Compound & Space group & Theory & ħω_max [meV] \\
\hline
BaMg2InGa & I4mm & DFT (r2SCAN) & 27 \\